Simulation summary

When magnesium at the Σ7 (321)[$\bar{1}$11] symmetric tilt grain boundary in fcc copper (area per solute atom of 0.96 nm²) is calculated with r²SCAN (remark: not checked against measurements), the solute energy at the fracture surface, left in place after cleavage, relative to substitutional solution in bulk Cu (negative = segregates) is -0.68 eV.